{"formula": "Zn2In2MgSr", "sg": "P-3m1", "xc": "AM05", "density of states within about 0.2 eV of the Fermi energy [states/eV per atom]": 0.399}
{"formula": "SrZn2MgGa", "sg": "I4mm", "xc": "r²SCAN-L", "density of states within about 0.2 eV of the Fermi energy [states/eV per atom]": 0.477}
{"formula": "Co4Ti3Al", "sg": "Im-3m", "case": "on the lattice of Co4Ti3Fe", "xc": "optB88-vdW", "density of states within about 0.2 eV of the Fermi energy [states/eV per atom]": 0.925, "spin polarization around the Fermi energy [%]": 20.22, "maximum atom-resolved spin moment [Bohr magnetons]": 0.498}
{"formula": "Ta3VW4", "sg": "P4/mmm", "xc": "WC", "density of states within about 0.2 eV of the Fermi energy [states/eV per atom]": 0.746}
{"formula": "Ni4AlCa", "sg": "F-43m", "xc": "HSE06", "density of states within about 0.2 eV of the Fermi energy [states/eV per atom]": 0.457}
{"formula": "Ti2SiO", "sg": "R3m", "xc": "LDA+U", "density of states within about 0.2 eV of the Fermi energy [states/eV per atom]": 0.679, "average electron speed at the Fermi level [10⁵ m/s]": 2.472}
{"formula": "Al3Cu2PdZr2Sc", "sg": "Amm2", "xc": "AM05", "density of states within about 0.2 eV of the Fermi energy [states/eV per atom]": 0.708}
{"formula": "SnNi3N", "sg": "Pm-3m", "case": "+3% biaxial strain parallel to (111)", "xc": "optB88-vdW", "density of states within about 0.2 eV of the Fermi energy [states/eV per atom]": 0.851, "ΔE vs. the undeformed cell [meV/atom]": 11.07, "avg. in-plane stress (+ = tension) [GPa]": 4.418}
{"formula": "ordered Sn0.5Ge0.5", "sg": "P-6m2", "xc": "MS0", "density of states within about 0.2 eV of the Fermi energy [states/eV per atom]": 0.032}
{"formula": "TaTiBa2O6", "sg": "P4/mmm", "case": "fixed Ba2AlTaO6 cell", "xc": "PBEsol", "density of states within about 0.2 eV of the Fermi energy [states/eV per atom]": 0.198}
{"formula": "AgTi", "sg": "Pm-3m", "xc": "PBEsol", "density of states within about 0.2 eV of the Fermi energy [states/eV per atom]": 0.964, "average electron speed at the Fermi level [10⁵ m/s]": 2.866, "spin polarization around the Fermi energy [%]": -0.64, "maximum atom-resolved spin moment [Bohr magnetons]": 0.678}
{"formula": "AlNiFeTi", "sg": "F-43m", "case": "+3% biaxial strain parallel to (001)", "xc": "PBEsol+SOC", "density of states within about 0.2 eV of the Fermi energy [states/eV per atom]": 0.774, "maximum atom-resolved spin moment [Bohr magnetons]": 0.275, "largest single-atom μ_orb (magnitude) [Bohr magnetons]": 0.008}
{"formula": "Ga2MgGe", "sg": "P4/mmm", "xc": "WC", "density of states within about 0.2 eV of the Fermi energy [states/eV per atom]": 0.442}
{"formula": "AlNiMnW", "sg": "F-43m", "case": "+4.5% shear, axes [001] and [110]", "xc": "rMS-RPBEl", "density of states within about 0.2 eV of the Fermi energy [states/eV per atom]": 1.051, "average electron speed at the Fermi level [10⁵ m/s]": 2.706, "ΔE vs. the undeformed cell [meV/atom]": 10.66, "shearing stress (τ) [GPa]": 5.856}
{"formula": "RuWHfC", "sg": "P-6m2", "xc": "OFR2", "density of states within about 0.2 eV of the Fermi energy [states/eV per atom]": 0.471}
{"formula": "Nb4Pt", "sg": "C2/m", "xc": "r2SCAN", "density of states within about 0.2 eV of the Fermi energy [states/eV per atom]": 0.781}
{"formula": "Rh2BaGeAs", "sg": "I4mm", "case": "+1.5% biaxial strain parallel to (001)", "xc": "HSE06", "density of states within about 0.2 eV of the Fermi energy [states/eV per atom]": 0.359, "ΔE vs. the undeformed cell [meV/atom]": 4.167, "avg. in-plane stress (+ = tension) [GPa]": 2.143}
{"formula": "InTaS2", "sg": "P-6m2", "case": "under uniaxial strain of +1.2% in the [0001] direction", "xc": "LDA (VWN)", "density of states within about 0.2 eV of the Fermi energy [states/eV per atom]": 0.368, "average electron speed at the Fermi level [10⁵ m/s]": 5.031}
{"formula": "Ag2RuZr", "sg": "P4/mmm", "xc": "LDA+SOC", "density of states within about 0.2 eV of the Fermi energy [states/eV per atom]": 0.148}
{"formula": "MgInZr2", "sg": "P4/mmm", "case": "fixed Zr2InAl cell", "xc": "PBEsol", "density of states within about 0.2 eV of the Fermi energy [states/eV per atom]": 0.850, "average electron speed at the Fermi level [10⁵ m/s]": 3.261, "free-carrier plasma energy averaged over all directions [eV]": 4.264, "ωp (basal plane) [eV]": 4.851, "Drude ħω_p (c-axis component) [eV]": 2.735, "ρ0λ averaged over transport directions [10⁻¹⁶ Ω m²]": 11.54}
{"formula": "V3IrPt2", "sg": "C2/m", "xc": "r2SCAN", "density of states within about 0.2 eV of the Fermi energy [states/eV per atom]": 0.692}
{"formula": "Mo2RhPt", "sg": "Pmmm", "xc": "r2SCAN", "density of states within about 0.2 eV of the Fermi energy [states/eV per atom]": 0.681, "average electron speed at the Fermi level [10⁵ m/s]": 4.526}
{"formula": "CaMgZn2Al", "sg": "I-4m2", "xc": "MS1", "density of states within about 0.2 eV of the Fermi energy [states/eV per atom]": 0.469}
{"formula": "Nb5Cr", "sg": "P4/mmm", "xc": "mBEEF", "density of states within about 0.2 eV of the Fermi energy [states/eV per atom]": 1.270}